Computed values

DD-r2SCAN + one-dimensional multiphonon theory with HSE06 coupling gives interstitial Ir in β-Si3N4 (space group P63/m) (net spin 0 μB at charge +3 and 1 μB at charge +2) (remark: the carrier changes its orbital on the way; the repulsion is overstated; such values missed their lab check badly, and real capture can be far faster) a direct NMP hole capture cross section, 300 K, charge state +2 of 1.1e-23 cm².
r2SCAN + one-dimensional multiphonon theory with HSE06 coupling gives interstitial Au in 4H-SiC (space group P63mc) (net spin 0 μB at charge +1 and 1 μB at charge 0, in a metastable form at charge +1) (remark: one charge is never the lowest (negative U); depends on where the coupling is taken; such values missed their lab check badly, and real capture can be far faster) a direct NMP hole capture cross section, 300 K, charge state 0 of 9.1e-19 cm².
DD-r2SCAN + one-dimensional multiphonon theory with HSE06 coupling gives Hf_i in m-hafnia (M_tot = 1 μ_B at q = +1, M_tot = 0 μ_B at q = 0, metastable state at q = 0) (remark: near or past the s-wave limit, so it only shows fast capture; such values missed their lab check badly, and real capture can be far faster) a direct multiphonon-emission cross section for conduction-band electron capture at 300 K, q = +1 of 6.5e-14 cm².
DD-r2SCAN + one-dimensional multiphonon theory with HSE06 coupling predicts that Pt_Si in silicon (overall spin moment 0 μB when the defect charge is +2, 1 μB when it is +1) (remark: such values missed their lab check badly, and real capture can be far faster) has a direct NMP hole capture cross section, 300 K, charge state +1 of 2.8e-16 cm².